DFT results

compound & space group & case & method & average bond length from Rh to its 12 closest atoms [Å] \\
\hline
W$_{4}$RuRhAg$_{2}$ & Pmma, no. 51 & superlattice with 2/2 periodicity & r2SCAN & 2.798 \\